## pyrite-type iron ditelluride
GGA-PBE results
lattice constant a: 6.266 Å
density: 8.396 g/cm³
mean distance to the nearest neighbour: 2.587 Å
mean distance from Te to its 4 nearest neighbours: 2.654 Å
experimental value: a = 6.293 Å (pyrite); FeTe2 (frohbergite, Pnnm): density = 8.067 g/cm³ (calculated from X-ray cell)

## HfTiGe₂O₈ (space group I4̄m2, #119), Al(Ge) (site 1 of 2), 1 in 4
GGA-PBE results
lattice constant a: 6.553 Å
lattice constant c: 6.302 Å
mean distance from the doped site to its 4 nearest neighbours: 1.777 Å
change in volume per atom: -0.137 %